Calculated properties

With PET-OMat-S (machine-learned potential), we obtain for Co4LiZnGe2 (P4/mmm) a Co2ZnGe–Co2LiGe mixing energy (P4/mmm endmembers as reference) of -39.76 meV atom⁻¹.